DFT results

| formula | case | functional | remark | core-level C 1s binding energy (from the vacuum level of the adsorbate-free surface, calibrated to one measured line) [eV] |
|---|---|---|---|---|
| hydroxylated α-cristobalite SiO2(101) (single silanols, 4.9 OH/nm²) | C atom (in C8H14HfNO; bonded to H, 2 C and Hf; one of 5 alike) of the adsorbed product of the step O-Hf(C5H5)(NMe2)2* + MeOH → O-Hf(C5H5)(NMe2)(OMe)* + HNMe2 (earlier: HfCp(NMe2)3 binds at O-H and loses NMe2 as HNMe2), adsorption density 0.61 nm⁻² | HSE06 ΔSCF on r2SCAN+rVV10 geometries | its lab check passed, but had no case like this; the product may have lower forms | 290.35 |